Simulation summary

silicon-rich hydrogenated amorphous silicon nitride (SiN:H) with 13% H (modelled as Si52N56H16), reaction Si-H + HCl → Si-Cl + H2 of one molecule with one Si-H bond, at one 1.48 Å bond picked as typical, with the attacked Si bonded to 1 H, 2 N and 1 Si, and the leaving H to 1 Si | transition-state theory on r2SCAN+rVV10 (remark: not checked against measurements; the glass is a bond-switching model; the highest of 2 saddles; a higher saddle may lie on the way; no tunnelling or back reaction) | base-10 logarithm of the ZPE-inclusive rate prefactor in s⁻¹ at 25 °C 13.8 | common logarithm of the rate constant in s⁻¹ at T = 400 °C, given a molecule neighboring the bond 6.2 | log10(r/s⁻¹) for the per-bond rate r at 400 °C and an equilibrium gas pressure of 1 bar -5.3 | base-10 logarithm of the ZPE-inclusive rate prefactor in s⁻¹ at 400 °C 13.7 | common logarithm of the rate constant in s⁻¹ at T = 900 °C, given a molecule neighboring the bond 9.5 | log10(r/s⁻¹) for the per-bond rate r at 900 °C and an equilibrium gas pressure of 1 bar -0.2